DFT results

rhombohedral Sr-Pd-Zn compound Sr2PdZn (No. 160), neutral Zn-on-Pd antisite defect (Zn_Pd), 28 atoms/cell by LDA → density of states within about 0.4 eV of the Fermi energy 0.588 states/eV per atom
thoreaulite (Ta2SnO6), Ge-on-Sn substitution (Ge_Sn), sublattice concentration 1/4 by HSE → computed widest band gap in the vicinity of the Fermi level 3.212 eV, computed energy separation between the highest filled and lowest empty states 3.212 eV
hexagonal yttrium palladium antimonide YPd6Sb4 (No. 187) by GAM → density of states within about 0.4 eV of the Fermi energy 0.469 states/eV per atom
monoclinic gallium bismuth selenide Ga8BiSe7 (No. 12), two dopants in close proximity by vdW-DF (remark: doubtful: it includes the strain energy of another functional's geometry) → pairwise interaction energy ΔE_int (positive = repulsive) -0.402 eV
Sn3Ge2S2Se8 (Cm), sheet, 1 layer by r2SCAN+D3(BJ) → cleavage energy Ecl 0.31 J/m^2
YPd4Ga8 (C2/m), neutral Ga vacancy (14-fold site), 26-atom cell by r²SCAN → density of states within about 0.4 eV of the Fermi energy 0.353 states/eV per atom
(100)-oriented tetragonal neptunium iron silicide NpFe2Si2 surface (No. 139), slab thickness = 3.9 Å by PBEsol+SOC (remark: doubtful) → net spin moment 0.08 μB per atom
(110)-oriented cubic Ti-Ni-Al compound TiNi2Al surface (No. 225), slab thickness = 8.2 Å by GGA-PBEsol → density of states within about 0.2 eV of the Fermi energy 0.720 states/eV per atom
(010)-oriented orthorhombic Sc-Zn-Al compound Sc6ZnAl5 surface (No. 65), slab thickness = 14.2 Å by HSE → density of states within about 0.2 eV of the Fermi energy 0.375 states/eV per atom
monoclinic Sr-Y-Pd compound Sr3YPd4 (No. 8) by PET-MAD-S 1.6 (machine-learned potential) → atomic volume 25.7 Å^3/atom
(010)-oriented monoclinic Ti-Ir-Zn compound TiIrZn2 surface (No. 11), slab thickness = 8.5 Å by r²SCAN → average distance from each atom to its closest neighbor 2.499 Å, separation of the film's two opposite outermost atomic planes 6.763 Å, shortest interatomic distance d_min 2.428 Å
Ca2YAgSe4 (P2/m), Br substituting for Se (next to 2 Ag, 3 Ca and 1 Y), 1 in 16 by HSE → computed widest band gap in the vicinity of the Fermi level 1.765 eV, computed energy separation between the highest filled and lowest empty states 0.000 eV